First-principles data

Compound	Case	Functional	Remark	Result
5-layer stack of WS2 in AbA BcB CaC AbA BaB stacking	anion positions in capital letters, lowest atomic plane first	r²SCAN+rVV10	-	spacing between the facing atomic planes of layers 1 and 2 (from the bottom) 3.128 Å; spacing between the facing atomic planes of layers 2 and 3 (from the bottom) 3.118 Å; spacing between the facing atomic planes of layers 3 and 4 (from the bottom) 3.117 Å; spacing between the facing atomic planes of layers 4 and 5 (from the bottom) 3.135 Å
6-layer stack of H-MoTe2 in AbA BcB AbA BcB AbA BcB stacking	anion positions in capital letters, lowest atomic plane first	DFT (LDA)	not checked against measurements	spacing between the facing atomic planes of layers 1 and 2 (from the bottom) 3.329 Å; spacing between the facing atomic planes of layers 2 and 3 (from the bottom) 3.345 Å; spacing between the facing atomic planes of layers 3 and 4 (from the bottom) 3.347 Å; spacing between the facing atomic planes of layers 4 and 5 (from the bottom) 3.345 Å; spacing between the facing atomic planes of layers 5 and 6 (from the bottom) 3.335 Å
7-layer stack of BN in Ab Bc Ca Ab Bc Ca Ab stacking	anion positions in capital letters, lowest atomic plane first	optB86b-vdW	not checked against measurements	spacing between the facing atomic planes of layers 1 and 2 (from the bottom) 3.258 Å; spacing between the facing atomic planes of layers 2 and 3 (from the bottom) 3.249 Å; spacing between the facing atomic planes of layers 3 and 4 (from the bottom) 3.248 Å; spacing between the facing atomic planes of layers 4 and 5 (from the bottom) 3.248 Å; spacing between the facing atomic planes of layers 5 and 6 (from the bottom) 3.249 Å; spacing between the facing atomic planes of layers 6 and 7 (from the bottom) 3.258 Å
stack of MoSe2, WSe2 and WSe2 (bottom to top) in AbA BcB CaC stacking	bottom-up stacking notation, uppercase anions, strained into a commensurate 1×1 cell	optB86b-vdW	not checked against measurements	spacing between the facing atomic planes of layers 1 and 2 (from the bottom) 3.184 Å; spacing between the facing atomic planes of layers 2 and 3 (from the bottom) 3.198 Å
5-layer stack of WSe2 in AbA BcB CaC AcA BaB stacking	anion positions in capital letters, lowest atomic plane first	DFT (LDA)	not checked against measurements	spacing between the facing atomic planes of layers 1 and 2 (from the bottom) 3.079 Å; spacing between the facing atomic planes of layers 2 and 3 (from the bottom) 3.087 Å; spacing between the facing atomic planes of layers 3 and 4 (from the bottom) 3.070 Å; spacing between the facing atomic planes of layers 4 and 5 (from the bottom) 3.080 Å
5-layer stack of MoS2 in AbA CaC AbA BaB AcA stacking	anion positions in capital letters, lowest atomic plane first	rev-vdW-DF2	not checked against measurements	spacing between the facing atomic planes of layers 1 and 2 (from the bottom) 3.019 Å; spacing between the facing atomic planes of layers 2 and 3 (from the bottom) 3.018 Å; spacing between the facing atomic planes of layers 3 and 4 (from the bottom) 3.041 Å; spacing between the facing atomic planes of layers 4 and 5 (from the bottom) 3.019 Å
3-layer stack of InSe in AbbA BccB AbbA stacking	anion positions in capital letters, lowest atomic plane first	optB86b-vdW	not checked against measurements	spacing between the facing atomic planes of layers 1 and 2 (from the bottom) 3.012 Å; spacing between the facing atomic planes of layers 2 and 3 (from the bottom) 3.012 Å
4-layer stack of WSi2N4 in AbBcBbA BcCaCcB AbBcBbA BcCaCcB stacking	anion positions in capital letters, lowest atomic plane first	r²SCAN+rVV10	-	spacing between the facing atomic planes of layers 1 and 2 (from the bottom) 2.996 Å; spacing between the facing atomic planes of layers 2 and 3 (from the bottom) 2.992 Å; spacing between the facing atomic planes of layers 3 and 4 (from the bottom) 2.996 Å
stack of α-In2Se3-type In2S3 (fourfold side down), α-In2Se3-type In2S3 (fourfold side down) and α-In2Se3-type In2S3 (fourfold side up) (bottom to top) in AbBcA BaAcB AcBbA stacking	anion positions in capital letters, lowest atomic plane first	optB86b-vdW	not checked against measurements; rough, as the gap is nearly or fully closed	spacing between the facing atomic planes of layers 1 and 2 (from the bottom) 2.932 Å; spacing between the facing atomic planes of layers 2 and 3 (from the bottom) 2.820 Å